r2SCAN+D3(BJ) run on Y3H3I2ClBr3 (Cm, no. 8) finished: lowest q = 0 optical phonon frequency ν_opt (minus sign if imaginary) = 84.84 cm-1